Computed values

r2SCAN run on ZnO (P63mc) with Ga on 6.25% of the Zn sites (2.6×10²¹ cm⁻³), periodic array of neutral dopants, at the undoped r2SCAN lattice, no spin-orbit coupling (remark: the same calculation in HSE06 missed its lab check) finished: Fermi level relative to the valence band maximum = 2.818 eV, upward shift of the absorption onset energy = 1.815 eV, optical effective mass of electrons m*_opt = 0.583 m_e, unscreened plasma frequency = 2.50 eV
r2SCAN run on InGaZnO4 (R3m) with Ti on 11.1% of the Ga sites (1.4×10²¹ cm⁻³), crystal with Ga and Zn in separate layers, periodic array of neutral dopants, at the undoped r2SCAN lattice, no spin-orbit coupling (remark: the same calculation in HSE06 missed its lab check) finished: Fermi level relative to the valence band maximum = 3.122 eV, upward shift of the absorption onset energy = 1.385 eV, optical effective mass of electrons m*_opt = 0.559 m_e, unscreened plasma frequency = 1.83 eV
TASK on r²SCAN geometries run on Si-doped InGaZnO4 (R3m, 25% of In sites substituted, 3.1×10²¹ cm⁻³), non-SOC calculation, crystal with distinct Ga and Zn layers, ordered array of charge-neutral dopants, undoped lattice constants from r2SCAN (remark: the same calculation in HSE06 missed its lab check) finished: Fermi level relative to the valence band maximum = 4.137 eV, upward shift of the absorption onset energy = 1.475 eV, optical effective mass of electrons m*_opt = 0.716 m_e, unscreened plasma frequency = 2.43 eV
TASK on r²SCAN geometries run on P63mc phase of ZnO incorporating 1.2×10²¹ Al atoms per cm³ in place of 2.78% of its Zn atoms, neutral dopants on a regular lattice, r2SCAN cell of the dopant-free crystal, SOC off (remark: the same calculation in HSE06 missed its lab check) finished: Fermi level relative to the valence band maximum = 3.155 eV, upward shift of the absorption onset energy = 1.228 eV, optical effective mass of electrons m*_opt = 0.462 m_e, unscreened plasma frequency = 1.87 eV
LAK on r²SCAN geometries run on heavily fluorine-doped In2O3 (Ia-3) with 4.17% oxygen-site substitution (1.9×10²¹ cm⁻³), neutral dopants on a regular lattice, r2SCAN cell of the dopant-free crystal, SOC off (remark: the same calculation in HSE06 missed its lab check) finished: Fermi level relative to the valence band maximum = 3.487 eV, upward shift of the absorption onset energy = 1.597 eV, optical effective mass of electrons m*_opt = 0.464 m_e, unscreened plasma frequency = 2.38 eV
r2SCAN run on Sb-doped SiGe (F-43m, 7.3×10²⁰ cm⁻³, 3.12% of Ge sites substituted), periodically doped ordered alloy, neutral impurities, r2SCAN cell parameters from before doping, excluding SOC (remark: the same calculation in HSE06 missed its lab check) finished: Fermi level relative to the valence band maximum = 0.988 eV, optical effective mass of electrons m*_opt = 0.370 m_e, unscreened plasma frequency = 1.65 eV
HSE06 on r²SCAN geometries run on P-doped 3C-SiC (F-43m) with 3.12% of the C sites substituted (1.5×10²¹ cm⁻³), neutral dopants on a regular lattice, r2SCAN cell of the dopant-free crystal, SOC off (remark: this method missed its lab check) finished: Fermi level relative to the valence band maximum = 2.709 eV, optical effective mass of electrons m*_opt = 0.355 m_e, unscreened plasma frequency = 2.42 eV
HSE06 on r²SCAN geometries run on heavily Ta-doped In2O3 (Ia-3) with 3.12% substitution on the In sublattice (9.5×10²⁰ cm⁻³), neutral dopant in a periodic supercell, site coordinated by 6 O, undoped r2SCAN lattice parameters, site symmetry 2, without SOC (remark: this method missed its lab check; another form is close in energy, and other methods may prefer it) finished: Fermi level relative to the valence band maximum = 4.167 eV, upward shift of the absorption onset energy = 1.606 eV, optical effective mass of electrons m*_opt = 0.460 m_e, unscreened plasma frequency = 2.39 eV
HSE06 on r²SCAN geometries run on InGaZnO4 (R3m) with W on 11.1% of the Ga sites (1.4×10²¹ cm⁻³), crystal with Ga and Zn in separate layers, periodic array of neutral dopants, at the undoped r2SCAN lattice, site symmetry m, no spin-orbit coupling (remark: this method missed its lab check; another form is close in energy, and other methods may prefer it) finished: Fermi level relative to the valence band maximum = 4.258 eV, upward shift of the absorption onset energy = 1.262 eV, optical effective mass of electrons m*_opt = 0.455 m_e, unscreened plasma frequency = 2.03 eV
TASK on r²SCAN geometries run on P63mc phase of ZnO incorporating 2.6×10²¹ Lu atoms per cm³ in place of 6.25% of its Zn atoms, neutral dopants on a regular lattice, r2SCAN cell of the dopant-free crystal, SOC off (remark: the same calculation in HSE06 missed its lab check) finished: Fermi level relative to the valence band maximum = 3.662 eV, upward shift of the absorption onset energy = 1.831 eV, optical effective mass of electrons m*_opt = 0.558 m_e, unscreened plasma frequency = 2.56 eV